Calculated properties

Compound	System	Theory	Shortest nonbonded N···C distance between adsorbate N and surface C [Å]	Largest change in N-O bond length on adsorption [Å]
NO on pristine freestanding graphene	coverage 0.77 per nm², intact	r2SCAN+rVV10	2.94	0.003